DFT results

PBEsol run on InAl4NAs4 (R3m) finished: E_f = -0.29 eV/atom
optB86b-vdW run on Ti3C2 (C2/m, No. 12) (remark: doubtful: it includes the strain energy of another functional's geometry) finished: E_f = -0.88 eV/atom
rVV10 run on Nb4C2SeSTe2 (Cm, No. 8) finished: E_f = -0.68 eV/atom
PBEsol run on Zn2Ge2P2SbAs (P1) finished: E_f = -0.11 eV/atom
LDA run on Ti4AlC2As (P-6m2, No. 187) (remark: doubtful: it includes the strain energy of another functional's geometry) finished: E_f = -0.89 eV/atom
PBEsol+D3(BJ) run on ordered Ga0.625Al0.375P (P3m1, No. 156) (remark: doubtful: it includes the strain energy of another functional's geometry) finished: E_f = -0.40 eV/atom
HSE06 run on SrAgPdGe2 (I-4m2, No. 119) finished: E_f = -0.53 eV/atom
LDA run on K2CaCdBiSb (I212121) (remark: doubtful: it includes the strain energy of another functional's geometry) finished: E_f = -0.61 eV/atom
r²SCAN+D3(BJ) run on SnTeS4 (P2/m) finished: E_f = -0.26 eV/atom
mBEEF run on HfSi3C4 (P-4m2, No. 115) finished: E_f = -0.19 eV/atom
MACE-MPA-0 (machine-learned potential) run on Ta2Mo3Ni (R-3m) finished: E_f = -0.01 eV/atom
r²SCAN run on MgGa2Al2 (I4/mmm) finished: E_f = -0.04 eV/atom
HSE06 run on PdCuSn2 (Fm-3m, No. 225) (remark: doubtful: it includes the strain energy of another functional's geometry) finished: E_f = -0.14 eV/atom
HSE06 run on Sn2TiSiO6 (R3, No. 146) (remark: doubtful: it includes the strain energy of another functional's geometry) finished: E_f = -2.27 eV/atom
r²SCAN run on LaHgHfSb3 (P2_1/m, No. 11) finished: E_f = -0.68 eV/atom
SevenNet-0 (machine-learned potential) run on GaNbF6 (Fm-3m, No. 225) finished: E_f = -2.65 eV/atom
HSE06 run on EuIrCuZn (R3m, No. 160) finished: E_f = -0.24 eV/atom
HSE06 run on TaNbGe (Fmmm, No. 69) finished: E_f = -0.45 eV/atom
PBEsol run on Rb2TeS2 (Cmc2_1, No. 36) finished: E_f = -0.84 eV/atom
SevenNet-l3i5 (machine-learned potential) run on ZrGe2O6 (P-31m, No. 162) finished: E_f = -2.18 eV/atom
HSE06 run on LaMoN3 (Ama2, No. 40) finished: E_f = -0.92 eV/atom
WC run on RbLi2Bi (R3m, No. 160) finished: E_f = -0.51 eV/atom
PET-MAD-S 1.6 (machine-learned potential) run on SnZrF6 (Fm-3m, No. 225) finished: E_f = -3.39 eV/atom
PET-OMat-S (machine-learned potential) run on RuPt (P-6m2, No. 187) finished: E_f = 0.11 eV/atom
PET-MAD-S 1.6 (machine-learned potential) run on Ga5PAs2Sb2 (R3m, No. 160) finished: E_f = -0.33 eV/atom
optPBE-vdW run on TiPdCu (I4mm, No. 107) finished: E_f = -0.43 eV/atom
PBEsol run on ScInGaAl (Pmmm, No. 47) finished: E_f = -0.42 eV/atom
LDA run on WMoRuPt (Pmmm, No. 47) (remark: doubtful: it includes the strain energy of another functional's geometry) finished: E_f = -0.19 eV/atom
LDA run on TiAg3Se4 (P-43m, No. 215) (remark: doubtful: it includes the strain energy of another functional's geometry) finished: E_f = -0.34 eV/atom
AM05 run on Ti2NbGe6 (C222, No. 21) finished: E_f = -0.52 eV/atom
PBEsol+SOC run on FrCsAgInCl6 (F-43m, No. 216) (remark: doubtful: it includes the strain energy of another functional's geometry) finished: E_f = -1.42 eV/atom
r²SCAN run on Cs4Au2SbAs (Amm2) finished: E_f = -0.63 eV/atom